First-principles data

- N on O's site with added H near the interface of amorphous Al2O3 on amorphous InGa3Zn2O8, 0.2 Å into the amorphous InGa3Zn2O8 from interface 1: HISS (remark: one site in one model; a metastable level in HSE06; the passivant doesn't stay bonded at the defect; includes a wider rearrangement of the stack; an unsure charge correction; its depth differs with its charge; the same calculation in HSE06 missed its lab check) thermodynamic transition level ε(+6/+5) relative to the valence band maximum of amorphous InGa3Zn2O8 2.45 eV